HSE06 on r2SCAN geometries run on In-Ga-O in the amorphous phase (In:Ga at. ratio 1:5), Ga atom (bonded to 5 O at 1.88 to 2.18 Å), sample 2, generated by quenching, no defect introduced (remark: such values missed their lab check; a learned potential made the glass) finished: ⁷¹Ga NMR quadrupolar coupling parameter C_Q = -8.4 MHz
r2SCAN+rVV10 run on (011)-oriented head-to-tail 90° domain wall in the Pca21 phase of HfO2, a twin that exchanges b and c, by the operation (a,c,b) (remark: not checked against measurements) finished: calculated band gap (of a single domain, on the supercell's k-mesh) = 4.96 eV, calculated band gap (with the walls, on the supercell's k-mesh) = 4.91 eV, ΔE_VBM relative to a single domain = 0.06 eV, ΔEc relative to a single domain = 0.01 eV, size of the potential step across the wall = 0.12 eV
r2SCAN + Boltzmann transport with a constant mean free path run on CaPdSn [Pnma], r2SCAN structure, axes b < a < c (remark: not checked against measurements) finished: three-axis average of the transverse orbital MR at a field-mean free path product of 100 T nm = 1.7 %, three-axis average of the transverse orbital MR at a field-mean free path product of 1000 T nm = 37 %, longitudinal orbital MR ratio [ρ(B) − ρ(0)]/ρ(0) at Bℓ = 100 T nm, three-axis mean = 0.71 %, longitudinal orbital MR ratio [ρ(B) − ρ(0)]/ρ(0) at Bℓ = 1000 T nm, three-axis mean = 13 %
vdW-DF2 run on WOCl4 adsorbed on bare NiAl(110), coverage 1.08 per nm², intact (remark: the same calculation in r2SCAN+rVV10 missed its lab check; partly dissociated, with a bond stretched by over 18%) finished: adsorbate binding energy Eb (more negative = stronger binding) = -1.56 eV
ωB97M-V//ωB97X-D3(BJ) run on gas-phase fragmentation of the AsH2(NCO)⁻ anion to H⁻ and neutral AsH(NCO) (remark: not checked against measurements) finished: dissociation energy (T = 0 K) = 2.83 eV
r2SCAN + T-matrix and Boltzmann transport run on AlSb [F-43m], C on Al's site, charge +1, no free-carrier scattering, 1e20 defects/cm³, 300 K, relaxation-time approximation (remark: this method missed its lab check on dopants that give free carriers; the defect's scattering is probably a little low) finished: 50% accumulation frequency of the lattice thermal conductivity = 1.2 THz, phonon mean free path (MFP) at which cumulative κ reaches 50% of the total = 620 nm
HSE06 on r2SCAN geometries run on In-Zn-O in the amorphous phase (In:Zn at. ratio 1:1), O atom (bonded to 1 In and 2 Zn; 2.63 Å from the defect) at an O vacancy holding one H (charge -1; as H on metal; the missing O was bonded to 2 In and 1 Zn; nearest metals In at 1.6 Å, In at 1.8 Å, Zn at 2.3 Å, In at 3.2 Å and In at 3.3 Å) (remark: such values missed their lab check; a learned potential made the glass; the structure isn't a minimum in HSE06; it may ionize in a larger cell; metals trap two of the electrons, and in HSE06 such forms are almost never as stable as charge +1) finished: ¹⁷O NMR quadrupolar coupling parameter C_Q = 4.20 MHz
ωB97X-D3(BJ) run on the gas-phase oxidative addition Ru(CO)4 + HI → RuHI(CO)4 finished: Hirshfeld charge of Ru in the first reactant = 0.13 e, reacting I-H bond distance in reactant 2 = 1.61 Å, BO_Mayer(I–H) of the reacting bond in reactant 2 = 0.99, I Hirshfeld charge (reactant 2) = -0.06 e
harmonic transition-state theory on r2SCAN+rVV10//rev-vdW-DF2 run on the reaction chain-C6* → CCCCC* + C* on Al-terminated Al3Ti(110), chain-C6: a chain of bare carbon atoms (remark: the same calculation in rev-vdW-DF2 missed its lab check on barriers; the barrier may be too low, as DFT didn't follow the whole path) finished: log10 of the forward rate constant in s⁻¹ at 200 °C = -2.0, log10 of the forward rate constant in s⁻¹ at 300 °C = 0.6, log10 of the forward rate constant in s⁻¹ at 400 °C = 2.4, log₁₀(k_−1/s⁻¹), reverse step, per site with θ = 1 for each reacting adsorbate, T = 300 °C = 5.1
ωB97M-V/SMD//B3LYP-D4 run on the first transition state in the aqueous cleavage of the Hf-N bond of Hf(NH2)3-NHHf(NH2)3 (a cluster model of a nitrogen-rich nitride of Hf) by HF2⁻, 3 further explicit waters, etchant at 1 mol/L, a path on which the metal first binds the new group; at this point: Hf-F forms finished: WBI(Hf–N_leaving) = 0.51, net atomic charge of the hafnium centre from intrinsic atomic orbitals = 1.54 e, leaving-nitrogen IAO charge = -0.97 e, Hf-F WBO (bond being formed) = 0.04
rev-vdW-DF2 run on BCl3 (solid), molecular crystal, space group P63/m, Z = 2 in the primitive cell (remark: this method missed its lab check on differences between like compounds; this functional's sublimation energies depend on the pseudopotentials) finished: energy of sublimation in the static-lattice approximation = 41.4 kJ mol⁻¹, enthalpy of sublimation at 298 K = 36.5 kJ mol⁻¹, negative of the intermolecular lattice energy = 41.4 kJ mol⁻¹, monomer relaxation energy E(optimized) − E(crystal geometry) = 0.0 kJ mol⁻¹
ωB97X-D3(BJ) run on transition state of the gas-phase ligand exchange MoCl4 + SiH3N(CH3)2 → Mo(N(CH3)2)Cl3 + SiH3Cl, on the S = 1 surface finished: interatomic distance R(Mo-Cl) of the cleaving bond = 2.50 Å, order of the breaking molybdenum-chlorine bond from Mayer analysis = 0.56, interatomic distance R(Si-N) of the cleaving bond = 2.03 Å, order of the breaking silicon-nitrogen bond from Mayer analysis = 0.56, length of the forming Mo–N bond = 2.04 Å, Mayer bond order between the bond-forming Mo and N atoms = 0.70
HSE06 hybrid DFT run on fluorine interstitial (F_i) in a-InGaZnO4 quenched at a rate of 270 K/ps, site occupied as fluoride at defect charge -1, In cations 2.15, 2.16 and 2.55 Å from F, electron chemical potential at the CBM, ½F2 reference state (remark: a learned potential made the glass; not checked against measurements; one site in one model) finished: defect formation energy, q = -1 = -3.53 eV
r2SCAN+rVV10 run on Sc+Ta co-substituted ZrO2 with the tetragonal P42/nmc structure (cation-site fractions: 3.12% Sc, 3.12% Ta), unstressed, disorder represented by a single Zr30ScTaO64 quasirandom cell (remark: not checked against measurements) finished: average ion-clamped dielectric constant ε∞ = 5.11
r2SCAN on HSE06 geometries run on alpha-quartz silica, As_Si–C_Si center, charge 0, spin 1/2, about C1 symmetry, nucleus: Si with 4 O at 1.61 to 1.62 Å, 3.18 Å from the atom with the most spin (remark: this charge is never the stable one; the isotropic part lacks core polarization) finished: ²⁹Si a_iso = -2.58 MHz, ²⁹Si dipolar hyperfine coupling T (A∥ = a_iso + 2T) = -1.90 MHz
DFT (PBEsol) run on monolayer GeSe in the SnS structure, -4% in-plane biaxial strain, relaxed starting from a polar phase (remark: not checked against measurements) finished: E_VBM − E_vac (top side) = -3.555 eV, conduction band minimum relative to the top vacuum level = -3.365 eV